DFT results

At the PBEsol level, rutile O2V shows a mean density of states in a window of roughly ±0.4 eV centred on E_F of 0.555 states/eV per atom, a spin polarisation in the vicinity of the Fermi level of 78.76 % and a highest spin moment of any atom of 1.032 μ_B.

According to SevenNet-0 (machine-learned potential), AlN4ScY2 (space group R-3m, #166) has a compression modulus of 194 GPa.

At the PBE level, C6Si5Sn (space group P3m1, #156) shows a calculated largest E_g near the Fermi energy of 0.926 eV and a calculated electronic gap between occupied and empty levels of 0.926 eV.

According to PBE, a neutral O vacancy (site 1 of 6) in Hf3ZrO8 (space group Amm2) (24-atom cell) has a largest host-atom relaxation distance of 0.091 Å.